DFT results

CuNi3Sn2Sb (010) (space group #8), slab thickness = 9.9 Å by BEEF-vdW (remark: doubtful: it includes the strain energy of another functional's geometry) -> surface energy 1.14 J/m2
TlCdCrCl6 (space group #149) by r2SCAN -> largest spin moment on one atom 2.828 μB
HfVS4 (space group #164) by PBEsol+DMFT -> largest lasting moment of a d shell in the paramagnet 0.850 μB, largest instantaneous moment of a d shell 1.900 μB
MnPt2Zn8 (010) (space group #71), slab thickness = 3.5 Å by HSE06 (remark: not the ground state) -> work function 4.16 eV
Pd4Ga3Ge (space group #146), neutral B interstitial defect (B_i), 32-site supercell, all Δμ = 0 relative to the elemental phases by OFR2 (remark: doubtful: it includes the strain energy of another functional's geometry) -> defect formation energy 2.70 eV
Sc2SbSe (space group R-3m), Ta substituting for Sc, 1 in 14 by N12 -> density of states within about 0.4 eV of the Fermi level 0.464 states/eV per atom
Hf2ZrTaS8 (space group #10), neutral S-site vacancy (VS) (site 3 of 4), 24-atom simulation cell by rev-vdW-DF2 -> density of states within about 0.4 eV of the Fermi level 0.460 states/eV per atom
cobalt trichloride (CoCl3), neutral Co-site vacancy (VCo) in a sheet, 32-atom simulation cell by r2SCAN -> height between the outermost atoms 2.710 Å, mean outward shift of the defect site's first shell of neighbours 0.164 Å, largest shift of a host atom 0.188 Å
Ge2SeTe (11-20) (space group #160), slab thickness = 4.1 Å by PBEsol -> ionization energy 4.60 eV
Mg2TiSn (space group #123), Cd on the Mg site (CdMg), sublattice concentration 1/16 by r2SCAN+rVV10 -> density of states within about 0.4 eV of the Fermi level 0.575 states/eV per atom
MgCoNi2N (space group P2/m), C substituting for N, 1 in 6 by r2SCAN -> density of states within about 0.4 eV of the Fermi level 0.470 states/eV per atom, spin polarisation near the Fermi level -22.92 %, net spin moment of the cell 11.43 μB, largest spin moment on one atom 1.540 μB
LiMgPdSn (space group F-43m), In substituting for Mg, 25% In by PBEsol -> density of states within about 0.4 eV of the Fermi level 0.239 states/eV per atom
YPtZnAl2 (space group I4mm), (100) surface, 12.2 Å film by rev-vdW-DF2 (remark: doubtful: it includes the strain energy of another functional's geometry) -> surface energy 1.57 J/m2
SrRhAs (space group #194), Ba on the Sr site (BaSr), sublattice concentration 1/8 by AM05 -> density of states within about 0.4 eV of the Fermi level 0.783 states/eV per atom
Pt7PdGe2Si6 (space group #6), neutral Pt-site vacancy (VPt) (site 4 of 7), 32-site supercell, all Δμ = 0 relative to the elemental phases by HSE06 (remark: doubtful: it includes the strain energy of another functional's geometry) -> defect formation energy 2.50 eV
SrRuGe3 (space group I4mm) by PBEsol -> bulk modulus 90 GPa